First-principles data

Zr3NbPd2 [P4/mmm], (101) surface, 12.7 Å film by HSE06 (remark: doubtful: it includes the strain energy of another functional's geometry) -> surface energy 2.0 J/m²
Ni2Pd4AgBi [P4/mmm] by PBEsol -> density of states within about 0.4 eV of the Fermi level 1.057 states/eV per atom, spin polarisation near the Fermi level -23.32 %, shear modulus (Hill average) 45.31 GPa, Young's modulus (Hill average) 124.7 GPa, elastic constant C11 258.2 GPa, elastic constant C12 91.72 GPa
Sc6As2S [C2/m] by PET-OMAD-S (machine-learned potential) (remark: without LO-TO splitting) -> top optical phonon 388 cm⁻¹
CaMg5P4 [P-3m1] by PBEsol -> lowest optical phonon at the zone centre (negative if imaginary) 90.31 cm⁻¹
Cr8Rh [I4/mmm] by HSE06 -> density of states within about 0.2 eV of the Fermi level 0.596 states/eV per atom
Fe8InGaAl6 [Fmmm] by PBEsol -> volume 12 Å³ per atom
CuSbSF2 [Cmcm] by HSE06 -> energy of formation -1.3 eV per atom
Hf3TiV2Si4Ge2 [Pmm2] by LDA -> computed band gap 0.0 eV
Pd5Se4 [P21/c], I substituting for Se (site 1 of 2), 1 in 16 by PET-MAD-S 1.6 (machine-learned potential) -> substitution energy 0.6 eV
Al2Cu [P2_1/m], (010)-oriented surface, 8.4 Å film by EAM (force field) -> surface energy 1.3 J/m²
Fe2Ni5 [C2/m] by PBEsol -> volume 11 Å³ per atom
Ir3Zn7 [C2/m], (010)-oriented surface, 7.7 Å film by r²SCAN -> mean distance to the nearest neighbour 2.499 Å, distance between the film's outermost nuclei 6.468 Å, shortest distance between two atoms 2.417 Å
MgCuP [P6_3mc], (11-20)-oriented surface, 5.9 Å film by LDA (remark: doubtful: the cells may differ in a second way, such as a distortion that only some of them made, so their differences needn't come from the stated change) -> electron affinity 4.0 eV
YMnGeO5 [P-1], Sb_Ge defect, 1 in 4 by r²SCAN (remark: doubtful: two programs disagree under PBEsol) -> substitution energy 2.5 eV
PtBi2Se [R-3m], Te_Se defect, 1 in 7 by vdW-DF3-opt2 -> density of states within about 0.4 eV of the Fermi level 0.486 states/eV per atom
α-nickel(II) molybdate [C2/m], Nb_Mo defect (site 2 of 2), 25% Nb by LDA+U -> net spin moment of the cell 7 μB, largest spin moment on one atom 1.748 μB
Rh5Pt7 [C2/m], Ir_Pt defect (next to 6 Pt and 6 Rh), 1 in 21 by optB88-vdW -> density of states within about 0.4 eV of the Fermi level 1.584 states/eV per atom
Mn2ZnC, (11-20)-cut slab, about 8 Å thick (on the ordered crystal's own axes) by HSE06 (remark: doubtful) -> work function 4.1 eV
LiTlCl4 [C2/m] by TASK -> computed widest gap near the Fermi level 2.982 eV, computed gap between filled and empty levels 2.982 eV
Y2Fe3Si [P6_3/mmc] by PBEsol -> bulk modulus 128 GPa
PdAu3In2 [C2/m] by r²SCAN -> density of states within about 0.4 eV of the Fermi level 0.287 states/eV per atom
Cd4ZnSeTe4 [I-4m2] by PBEsol -> volume 32 Å³ per atom
W2MoN3 [P1], neutral Vac_Mo defect, 36-atom cell by r2SCAN+SOC -> density of states within about 0.4 eV of the Fermi level 0.447 states/eV per atom
HfGa2-type TiAl2, Mg_Al defect (next to 8 Al and 4 Ti), 1 in 16 by r2SCAN+SOC -> density of states within about 0.4 eV of the Fermi level 0.427 states/eV per atom